Cd1 Ti3 Zn2 [Cmmm] | HSE06 | heat of formation -0.16 eV atom⁻¹
Au7Cu [Fm-3m] | HSE06 | heat of formation -0.01 eV atom⁻¹